{"compound": "Rb₂NiS₂", "space_group": "#71", "system": "(100) surface, 10.3 Å film", "method": "HSE", "ionization potential (IP) [eV]": 2.16}
{"compound": "ordered Hf₀.₆Zr₀.₄S₁.₂Te₀.₈", "space_group": "#1", "system": "neutral Te on the S site (site 6 of 6), 30-atom cell", "method": "HSE06+D3(BJ)", "density of states N(E) averaged over approximately EF ± 0.4 eV [states/eV per atom]": 0.138}
{"compound": "In3GaBP2As3", "space_group": "C2", "method": "Hartree-Fock", "remark": "doubtful: it includes the strain energy of another functional's geometry", "energy of mixing ΔE_mix (reference states: In₃Ga₂P₂As₃ and In₃B₂P₂As₃, both in space group Imm2) [meV per atom]": -6.693}
{"compound": "Pt₂B", "space_group": "#70", "system": "neutral H interstitial, 24-atom cell", "method": "WC", "density of states N(E) averaged over approximately EF ± 0.4 eV [states/eV per atom]": 0.272}